Computed values

Calculations on interstitial C near the interface of nitrided SiO2 on the polar faces of 4H-SiC (0.4 Å into the 4H-SiC from interface 1, the Si face, (0001), of 4H-SiC against nitrided SiO2, bonded to 4 Si at charge +2, bonded to 4 Si at charge -2) with HSE06 (remark: one site in one model; the defect moves or rebonds away from this site; a charge may be bound only by the small cell; its depth differs with its charge; this method missed its lab check) yield an effective Hubbard correlation energy U of the defect at charge +1 of 0.73 eV.